Calculated properties

We ran r2SCAN on HSE06 geometries on a H_i-N_O pair in sapphire (Al2O3) (charge +1, spin 1/2, about C1 symmetry, nucleus: O with 4 Al at 1.86 to 2.00 Å, 2.68 Å from the atom with the most spin) (remark: in a test radical the isotropic part was over 25% off the all-electron value) and found that its isotropic ¹⁷O hyperfine coupling a is -6.97 MHz and its axial ¹⁷O hyperfine coupling b (A∥ = a + 2b) is -7.55 MHz.